First-principles data

Pb3BeS2Se2 in R3m | HSE06 | theoretical energy gap 0.00 eV
Co in R-3m | PBEsol+DMFT | theoretical energy gap 0.00 eV; vs measured: Co (phase not stated): band gap 0 eV (a metal, no gap)
MgZn2InGaO6 in Pm, ε_biax = +0.5% in the (001) plane | PBE0@PBE | theoretical energy gap 3.44 eV
ordered Hg0.5Zn0.5S0.75Se0.25 in R3m | HSE06 | theoretical energy gap 1.19 eV
AgAuIn2Te4 in I-42m | M06-HF | theoretical energy gap 5.06 eV
ZrNb2VN4 in P2/m, (100)-layered antiferromagnetic order | HSE06 | theoretical energy gap 0.00 eV
ZrTaMo4 in Cmmm | PBEsol+DMFT | theoretical energy gap 0.00 eV
ordered SnTaTe0.25Se0.75 in I4mm | r2SCAN+SOC | theoretical energy gap 0.00 eV